DFT results

Sr3Ag3Zn7Ga [#2], pair in the middle configuration by r²SCAN -> shortest distance between the two Ga atoms 3.790 Å
K2NaCrH6 [#225] by GGA-PBEsol -> bulk modulus 29 GPa